Calculated properties

Crystal  Symmetry  Case  Theory  Theoretical band gap [eV]
TiGeO4  I-4m2  -3% biaxial strain in the (001) plane, other dimensions held  Hartree-Fock  13.82